At the BEEF-vdW level, 1T-NbSe2 in P-3m1 (pressure: 8 GPa) shows a frequency of the lowest Γ-point optical mode (negative values denote imaginary frequencies) of 156.2 cm⁻¹.

At the HSEsol level, Pd3TeS3Se2 in P3m1 (at the lattice parameters of Pt3TeS3Se2) shows a computed electronic band gap of 0.00 eV.

According to HSE12s, Y3Ag2Ga in P4/mmm has a B0 of 66 GPa.

At the GGA-PBEsol level, MgGeAs2 in I-42d (at 1.5 GPa) shows a frequency of the lowest Γ-point optical mode (negative values denote imaginary frequencies) of 57.77 cm⁻¹.

According to GGA-PBEsol, Zr2AuCu in I4/mmm (remark: without LO-TO splitting) has a maximum zone-center phonon frequency (no LO-TO splitting) of 219 cm⁻¹.

According to r²SCAN, PbZn3Se2Te2 in Pm (remark: doubtful) has an average electron effective mass of 0.36 m_e.

At the HSE06+D3(BJ) level, ZrSn2S5Se in P3m1 shows an average electron effective mass of 0.60 m_e.

According to r²SCAN0, GaAsS4 in I-4 (pressure: 1.5 GPa) has a computed electronic band gap of 3.60 eV.

According to SevenNet-l3i5 (machine-learned potential), Ca2CuB in R3m has a shear modulus (VRH average) of 11.36 GPa, a VRH-averaged elastic modulus E of 29.24 GPa, a single-crystal elastic constant C11 of 61.61 GPa, a single-crystal elastic constant C12 of 12.88 GPa, a single-crystal elastic constant C13 of 9.88 GPa and a single-crystal elastic constant C33 of 30.14 GPa.

According to GGA-PBEsol, CsRbGeCl4 in I4mm (+2% uniaxial strain along [110]) has a strain-induced change in total energy of 0.848 meV/atom and a σ (uniaxial, tension positive) of 0.424 GPa.

According to HSE06, Rh4ZnGe2 in P4/mmm has a computed electronic band gap of 0.00 eV.

At the HSEsol level, InYAuAg in F-43m (remark: doubtful) shows an average Fermi velocity of 9.113 10⁵ m/s.

At the HSE06 level, In2MnCdF6 in Fm-3m (remark: not the ground state) shows an average volume per atom of 16.5 Å^3/atom.

According to optB88-vdW, Hf2VS3Se3 in P3m1 has a net magnetization of 0.12 μ_B/atom.

According to HSE06, Mg3CuNi2In3 in P-62m has an average volume per atom of 17.1 Å^3/atom.

At the HSE12 level, TiS2 in P63mc (+1.6% biaxial strain in the (0001) plane) shows a computed electronic band gap of 1.19 eV. When unstrained TiS2 (C6 (CdI2 type), P-3m1) is measured, the optical gap is 0.7 eV (298 K, near-stoichiometric, slightly Ti-rich).

According to r²SCAN+rVV10, Sc4C2SbP in P-6m2 has an E_form of -1.01 eV/atom.

At the r²SCAN level, ordered GaP0.8Sb0.2 in Imm2 shows a computed electronic band gap of 0.97 eV.

At the r²SCAN level, CdHgMg5S7 in R3m shows a density ρ of 3.321 g/cm³, a mean nearest-neighbor separation of 2.464 angstrom, a unit cell dimension a of 4.055 angstrom, a c-axis lattice parameter of 69.41 angstrom and a mean bond length between the Mg site and its 4 nearest neighbours of 2.462 angstrom.

According to PBEsol+DMFT, Sc3CoNi2 in P4/mmm has a maximum PM-phase persistent d-shell moment of 0.288 μB, a highest instantaneous on-site magnetic moment of the d electrons of 1.453 μB and a quasiparticle mass enhancement of 1.295.

According to PBEsol+SOC, Fe3Co4Ge in P4/mmm (pressure: 8 GPa) has a net magnetization of 1.78 μ_B/atom.

At the GGA-PBEsol level, Be4TeO3 in P-43m shows an average volume per atom of 10.2 Å^3/atom.

At the B1WC level, BaPdTe in F-43m shows a computed Eg (direct) of 1.609 eV.

At the r²SCAN level, Sb3O4I in P4/mmm shows a density ρ of 6.493 g/cm³, a mean nearest-neighbor separation of 2.381 angstrom, a unit cell dimension a of 3.853 angstrom, a c-axis lattice parameter of 9.582 angstrom and an average distance from the Sb site to its first coordination shell of 2.297 angstrom.